According to rev-vdW-DF2, the reaction Ir(EtCp)(chd)* + O* → Ir(EtCp)* + cyclo[CH(O)CHCH2CH2CHCH]* on Ir(100) (chd: 1,3-cyclohexadiene) (remark: this method missed its lab check; an adsorbed state has a lower form, perhaps behind a barrier; the path may rise further; only an estimate, as no saddle converged) has an activation barrier from the separately adsorbed reactants of 1.53 eV.